Simulation summary

At the EAM (force field) level, hcp Ti (remark: without LO-TO splitting) shows a highest Γ-point phonon frequency of 288 cm⁻¹.
At the GGA-PBEsol level, HfMgO₃ (No. 155) shows an average electron effective mass of 0.72 m_0.